Computed values

According to a collision-limit estimate on ωB97M(2)//PBE0-D3(BJ), the gas-phase reaction Cr(Me-amd)3 → Cr(Me-amd)2 + Me-amd (Me-amd: N,N'-dimethylacetamidinato) (remark: not checked against measurements) has a common logarithm of an upper bound on the high-pressure-limit rate constant in s⁻¹ at 200 °C of -13.4, a common logarithm of an upper bound on the high-pressure-limit rate constant in s⁻¹ at 300 °C of -7.7 and a common logarithm of an upper bound on the high-pressure-limit rate constant in s⁻¹ at 400 °C of -3.6.

At the one-shot HSE06 on r2SCAN+rVV10 orbitals and geometries level, a freestanding rutile-type TiO2 (P42/mnm) nanosheet with (001) faces and a thickness of 16 cation layers (clean slab) (remark: not checked against measurements; these methods wrongly put other TiO2 phases below rutile) shows an energy relative to bulk rutile (P42/mnm) of 221.1 meV per cation.

According to r2SCAN+rVV10, a free-standing (001) slab of polar orthorhombic (Pca21) ZrO2 with 2 cation layers (polar axis along c, F⁻ added to the positive face and F substituted for O on the negative face, 1 of each per 27 Å² cell, face polarity as cut) (remark: not checked against measurements; the film left that phase as it relaxed, and what it became depends on the search) has a layer-resolved ECoN, cation layer 1 from the positive (P+) polar surface of 4.7 and a layer-resolved ECoN, cation layer 2 from the positive (P+) polar surface of 5.8.

According to PBE0-D3(BJ), gaseous GeCl4(py) (py: pyridine) has a closest Ge-Cl separation between the central atom and its ligands of 2.149 angstrom, a longest Ge–Cl distance from central atom to ligand of 2.181 angstrom, a d_Ge-N (central atom-ligand bond) of 2.376 angstrom, an IAO atomic charge at the Ge center of 1.01 e and a q_Bader(Ge), central atom of 2.00 e.

At the RPBE + harmonic transition-state theory on rescaled r2SCAN geometries and vibrations level, diffusion of interstitial sulfur in copper dialuminide (CuAl2) in I4/mcm (along [001], the fastest diffusion direction, p(H2S) = p(H2) = 1 bar, assuming a dilute solution and no compound formation) (remark: not checked against measurements) shows a base-10 logarithm of the permeability in atoms per meter per second at 100 °C of -2.8, a base-10 logarithm of the permeability in atoms per meter per second at 400 °C of 7.3 and a base-10 logarithm of the permeability in atoms per meter per second at 800 °C of 12.1.

At the B2GP-PLYP-D3(BJ)//ωB97X-D3(BJ) level, dissociative electron ionisation of an isolated RuHF2 molecule into RuF2⁺, atomic hydrogen and 2 outgoing electrons (remark: not checked against measurements) shows a thermochemical onset at 0 K of 12.62 eV.

According to transition-state theory on r2SCAN+rVV10, a single Mo adatom on the Al(110) surface (remark: this method missed its lab check on barriers; the adatom is metastable, as it's lower once it enters or rearranges the surface; the prefactor is assumed, and may be tenfold off) has an exchange rate per path with a surface atom at 25 °C of 2.6e+10 s⁻¹ and an exchange rate per path with a surface atom at 100 °C of 7.4e+10 s⁻¹.

According to HSE06-D3(BJ)//r2SCAN+rVV10, the reaction AlBr2* + F* + SiBr4(g) → AlBr3* + SiFBr3(g) at a top Al atom (originally bonded to 3 F and 3 O) on fluorinated (0001)-oriented alpha-phase Al2O3, fluorine areal density 10.2×10¹⁴ cm⁻² (after surface restructuring, in a cell of 1.37 nm²) (remark: not checked against measurements; a state may be metastable; the starting site has a lower form; the surface has many rebuilt forms, and lower ones may exist) has an energy change on ligand uptake of -0.18 eV.

According to B2GP-PLYP-D3(BJ)//ωB97X-D3(BJ), the gas-phase dissociative ionization e⁻ + Ti(CF3)(OMe)3 → Ti(CF3)(OMe)2 + OCH3⁺ (rearranged) + 2 e⁻ (remark: not checked against measurements) has a thermochemical onset at 0 K of 11.49 eV.

According to ωB97X-D3(BJ), gaseous P(OH)3⁺ (doublet, cation of: trihydroxyphosphine) has a zero-point energy of 1.183 eV, a lowest harmonic frequency of 240 1/cm and a highest harmonic frequency ω_max of 3780 1/cm.

According to B2GP-PLYP-D3(BJ)//ωB97X-D3(BJ), the gas-phase ion-pair formation e⁻ + AlMe2(OSiMe3) → AlMe2⁺ + OSiMe3⁻ + e⁻ (remark: not checked against measurements) has a thermochemical onset at 0 K of 9.08 eV.

At the HSE06 hybrid DFT level, interstitial As in rutile MgF2 in P42/mnm (remark: a lower state may be missing; the host's gap may be too narrow; this method missed its lab check) shows a (0/-) acceptor level above the valence band of 6.86 eV, a (0/-) acceptor level below the conduction band of 2.61 eV, a (-/2-) double acceptor level above the valence band of 7.93 eV, a (-/2-) double acceptor level below the conduction band of 1.54 eV, a (2-/3-) triple acceptor level above the valence band of 8.45 eV and a (2-/3-) triple acceptor level below the conduction band of 1.01 eV.

According to transition-state theory on rev-vdW-DF2//r2SCAN+rVV10, the reaction Ru(tmm)(CO)3 → Ru(tmm)(CO)2* + CO* (Ru(tmm)(CO)3 = tricarbonyl(trimethylenemethane)ruthenium) at a full inhibitor layer of N,N-dimethylaniline (bound by PhNMe2 → C8H10N* + ½ H2; 2.2 per nm²) on pristine (100) surface of TiN (1.78 nm² surface unit cell, gas-phase pressure of 10 Pa) (remark: not checked against measurements; with estimated vibrations) has a common logarithm of the rate coefficient for the reverse process (per second) at 250 °C of 3.1.

At the harmonic transition-state theory on rev-vdW-DF2 level, the reaction Mo(CO)6* → Mo(CO)5* + CO* on Si-terminated hexagonal MoSi2(10-11) (remark: this method missed its lab check on barriers) shows a base-10 logarithm of the forward reaction rate constant in s⁻¹ at 200 °C of 2.3, a base-10 logarithm of the forward reaction rate constant in s⁻¹ at 300 °C of 3.9, a base-10 logarithm of the forward reaction rate constant in s⁻¹ at 400 °C of 5.0 and a log10 of the reactive sticking coefficient at 300 °C of -9.4.

At the HSE06-D3(BJ)//r2SCAN+rVV10 level, the etch step (*O)2Si(CH3)2 + HCl(g) → (*O)SiCl(CH3)2 + *OH (HCl breaking the Si-O back bond) on a-SiO2 with 4.1 Si-CH3 groups/nm² (Si center, neighbors before reaction O (1.64 Å), O (1.65 Å), C (1.84 Å) and C (1.85 Å), scission of the 1.65 Å bond, 1.45 nm² cell) (remark: not checked against measurements; one patch of a glass that a learned potential made; one site of one small amorphous model) shows a reactant adsorption energy (negative if bound) of -0.33 eV and a product energy relative to the separated reactants at the best site found of -0.82 eV.

According to harmonic transition-state theory on rev-vdW-DF2, the reaction RuCp2* → Ru(cyclo[CCHCHCHCH])(Cp)* + H* on Ru(0001) precovered with 7.5 NH per nm² (periodic surface cell of 1.59 square nanometres) (remark: this method missed its lab check on clean surfaces' barriers; any barrier to entering the layer is left out; may be too fast, as any rise to the separated fragments isn't counted) has a base-10 logarithm of the reaction probability per incident gas molecule at 300 °C, if not blocked by the layer of -0.6.

At the rev-vdW-DF2 level, the elementary step CH2CC* → CHCC* + H* on the Si-terminated (011) surface of PtSi (axes b < a < c) (remark: the barrier may be too low, as DFT didn't follow the whole path) shows a breaking C-H bond distance at the TS of 1.81 angstrom, a magnitude of the imaginary vibrational wavenumber at the saddle point, slab kept rigid of 398 1/cm, a net adsorbate charge at the transition state from Bader analysis of -1.56 e and a zero-point energy correction to the forward activation energy of -0.18 eV.

At the transition-state theory on rev-vdW-DF2//r2SCAN+rVV10 level, the reaction O-H* + HfCpCl3 → O-HfCl3* + CpH (HfCpCl3 = trichloro(cyclopentadienyl)hafnium) on amorphous HfO2 film surface with an areal OH density of 6.7/nm² (1.19 nm² surface unit cell, gas-phase pressure of 10 Pa) (remark: this method missed its lab check on sticking probabilities; one patch of a glass that a learned potential made) shows a log10 of net reaction events per site per second at 150 °C, disregarding competing reactions of 2.9, a log10 of net reaction events per site per second at 250 °C, disregarding competing reactions of 4.0, a log10 of net reaction events per site per second at 350 °C, disregarding competing reactions of 4.0 and a log10 of net reaction events per site per second at 450 °C, disregarding competing reactions of 4.0.

According to transition-state theory on HSE06-D3(BJ)//r2SCAN+rVV10, the reaction BH3(g) → BH2* + H* (dissociative adsorption) at neighbouring atoms of two dimers in one row (bare Ge and bare Ge) on adsorbate-free Ge(001)-(2×1) (2.56 nm² simulation cell) (remark: r2SCAN+rVV10 missed its lab check on barriers) has a log10 of the rate constant in s⁻¹ from the adsorbed state at 300 °C of 6.9, a log10 of the rate constant in s⁻¹ from the adsorbed state at 400 °C of 7.9 and a log10 of the rate constant in s⁻¹ from the adsorbed state at 500 °C of 8.6.

According to PBEsol ΔSCF on HSE06 geometries, an O atom (bonded to 1 Si at 1.62 Å and 2 Hf at 2.14 to 2.17 Å; 0.5 Å into the amorphous HfO2 from the SiO2/HfO2 interface nearest the channel's upper face) in a stack of HfO2/SiO2 on Si(110) (remark: atoms' shifts narrowly missed their lab check; one small model of the interface; includes this model's interface dipole) has an O 1s CLS (ref. mean BE inside a-SiO2 on the upper channel surface) of -0.49 eV, an initial-state (IS) core-level shift ΔEIS of O 1s, with the mean binding energy inside the amorphous SiO2 on the channel's top face taken as zero of 0.03 eV and a final-state contribution to the O 1s core-level shift relative to the mean line inside the amorphous SiO2 on the upper face of the channel of -0.52 eV.

At the scalar-relativistic LDA level, an isolated system of one neutral nitrogen atom and one neutral manganese atom (lowest-energy state found, zero impact parameter, as a function of c.m. collision energy) (remark: not checked against measurements) shows a distance of closest approach at 1000 eV of 0.352 angstrom and a distance of closest approach at 3000 eV of 0.2186 angstrom.

At the r2SCAN+rVV10 level, pseudomorphic V/Ir(111) (1-ML overlayer) shows a work function of 4.36 eV, a d_min(first layer–Ir_sub) of 2.57 angstrom, a q_Bader per atom (first layer) of 0.50 e, a layer-resolved Hirshfeld spin moment per atom of the top layer, absolute value of 1.20 μB and a d-band center (εd) of the topmost layer relative to EF of 0.40 eV.

According to LAK on r2SCAN geometries, an O atom (bonded to 2 In and 1 Zn; 3.35 Å from the defect) at interstitial H (charge -1; as H on metal; nearest metals Zn at 1.7 Å, Zn at 1.7 Å, In at 2.7 Å, In at 3.2 Å and Zn at 3.4 Å) in non-crystalline In–Ga–Zn oxide with [In]:[Ga]:[Zn] = 2:1:2 (remark: such values missed their lab check; a learned potential made the glass; usually not the lowest form at this charge) has a ¹⁷O quadrupole coupling C_Q (eQV_zz/h) of 3.91 MHz.

According to scalar-relativistic r2SCAN, an isolated pair of neutral Co atoms (lowest electronic state found) has a highest occupied orbital eigenvalue εH at 2 Å of -4.37 eV.

According to HSE06 hybrid DFT, the V_Si–V_Si pair in c-silicon (N↑ − N↓ equivalent to 1 μB at q = -1 and 0 μB at q = -2) (remark: the spin is unsure; may be a broken-symmetry spin state; the carrier changes its orbital on the way; such barriers missed their lab check, and real ones can be far lower) has a classical thermal barrier for electron capture from the 1D configuration-coordinate model, starting charge state -1 of 0.00 eV, a nonradiative electron capture barrier in the Marcus approximation, charge state -1 before capture of 0.00 eV and an Eb (Marcus), hole capture, q = -2 of 0.80 eV.

According to scalar-relativistic r2SCAN, an isolated system of one neutral nickel atom and one neutral bromine atom (spin-polarized (unrestricted), lowest state found) has an expectation value of the S² operator with the atoms 0.25 Å apart of 0.75, an expectation value of the S² operator with the atoms 0.3 Å apart of 0.75, an expectation value of the S² operator with the atoms 0.35 Å apart of 0.75, an expectation value of the S² operator with the atoms 0.4 Å apart of 0.75, an expectation value of the S² operator with the atoms 0.45 Å apart of 8.75 and an expectation value of the S² operator with the atoms 0.5 Å apart of 0.76.

According to r2SCAN+rVV10//rev-vdW-DF2, CH3N(C)CH2CH(CH3)O* + O* → CH3N(C)CH2CH(CH2)O* + OH* on Ni(111) (remark: not checked against measurements) has a ΔE_rxn (species adsorbed separately) of 0.66 eV.

According to ωB97X-D3(BJ), gaseous Si(OtBu)3 (name: tris(tert-butoxo)silicon) has a zero-point energy of 10.401 eV.

At the RPBE level, Au migration by the vacancy mechanism in MnP-type NiSi in Pnma (path: the lowest for long-range travel along one line, on Ni's site, paired with a vacancy of Ni) (remark: a rival form or path lies close; not checked against measurements) shows a pressure derivative of the migration barrier, dE_m/dP of 3.3 Å³, a ∂Em/∂ε_biax in the (001) plane, tensile strain positive of 1 meV/% and a change in migration barrier per unit tensile strain, uniaxial stress along [100] of 16 meV/%.

At the r2SCAN-D4/SMD//B3LYP-D4 with 12 explicit outer waters level, the ionization equilibrium [Co(NO3)(H2O)5]⁺ ⇌ H⁺ + [Co(NO3)(OH)(H2O)4] in aqueous media (ligand, in any protonation state: nitrate) (remark: the same calculation in ωB97M-V/SMD missed its lab check; the method's mean absolute error on like measurements is 2.6 log units) shows an acid ionization constant (pK_a) at 25 °C of 4.9.

According to CCSD(T)//PBE0-D3(BJ), the gas-phase reaction SbH2(SH) → SbH + H2S (remark: not checked against measurements) has a ΔrH(298 K) of 122.8 kJ/mol.

At the r2SCAN on HSE06 geometries level, V_Si in beta-silicon nitride (charge -1, spin 1/2, about C1 symmetry, nucleus: Si with 4 N at 1.73 to 1.74 Å, 3.92 Å from the atom with the most spin) shows an atomic spin population (Voronoi partitioning) of 0.003 electrons.